Calculated properties

Task: estimate the DFT-LDA result for a (010)-oriented surface of monoclinic Ag$_3$O$_4$ [#14] (9.2 Å film) (remark: doubtful: it includes the strain energy of another functional's geometry).
Answer: surface energy per unit area 1.31 J m⁻²

Q: What does r²SCAN give for Cs2PtClF5 [I4mm]?
A: The E$_{form}$ is -2.24 eV per atom.

Task: estimate the DFT-LDA result for a neutral Si monovacancy (site 3 of 5) in trigonal SnSi$_5$C$_6$ [#156] (36-atom cell, from the pure elements) (remark: doubtful: it includes the strain energy of another functional's geometry).
Answer: defect formation enthalpy ΔH$_f$ 7.80 eV

Task: estimate the r²SCAN result for a neutral In-on-Al antisite (site 2 of 3) in Sc2InAl3N6 [Cm] (36-atom cell, from the pure elements).
Answer: defect formation enthalpy ΔH$_f$ 3.50 eV

Q: What does r²SCAN give for a (11$\bar{2}$0)-oriented surface of trigonal CdZnO$_2$ [#156] (8.4 Å film)?
A: The ionization energy is 5.79 eV.

Q: What does GGA-PBE give for a sheet of HfNbS4 [P2/m] (1 layer) (remark: doubtful: it includes the strain energy of another functional's geometry)?
A: The E$_{form}$ is -1.27 eV per atom.

Task: estimate the WC result for a (010)-oriented surface of black orthorhombic CsPbI$_3$ (4.9 Å film).
Answer: EA 2.73 eV

Task: estimate the GGA-PBEsol result for a (100)-oriented surface of orthorhombic In$_2$GaAs$_3$ [#44] (8.4 Å film).
Answer: ionization energy 4.93 eV